DFT results

- near-interface As vacancy at Al2O3 on cation-terminated In0.5Ga0.5As(001), at a depth of 1.9 Å in In0.5Ga0.5As from interface 2 with Al2O3, bottom In0.5Ga0.5As(001) face with cation termination, site with bonds to 2 Ga and 2 In: HISS (remark: one site in one model; includes a wider rearrangement of the stack; the defect moves or rebonds away from this site; the same calculation in HSE06 missed its lab check) (+3/+1) charge transition level above the VBM of In0.5Ga0.5As 0.24 eV